Computed values

crystal & symmetry & system & method & remark & harmonic mean of the directional hole effective masses [m_0] \\
\hline
trigonal Sc2S2Te & P-3m1, no. 164 & - & SOGGA & - & 0.286 \\
rhombohedral ordered Hf0.75Ti0.25O2 & R-3m, no. 166 & - & DFT (r2SCAN) & - & 0.736 \\
cubic perovskite SrSnO3 & - & - & AM05 & doubtful & 0.991 \\
rhombohedral Ga3AlBN5 & R3m, no. 160 & - & DFT (r2SCAN) & - & 0.581 \\
monoclinic C8H8BrNSe2 & P2_1, no. 4 & - & DFT-LDA & doubtful & 4.360 \\
triclinic C16H4F6P2Se2 & P-1, no. 2 & at 1.5 GPa & rVV10 & - & 1.927 \\
tetragonal Ba2Sc2O5 & P4/mmm, no. 123 & at 9 GPa & HLE16 & doubtful & 1.472 \\
orthorhombic BaSiO3 & - & - & DFT (PBEsol) & - & 4.424 \\